DFT results

Within r2SCAN+rVV10, AuSn3 (I-42m) is found to have a magnetization M of 0.00 Bohr magnetons per atom.
The (01-11) surface of K3V3O8 (P-3m1) was studied in r2SCAN+rVV10 (remark: may be polar), where its surface energy per unit area equals 0.73 J/m2.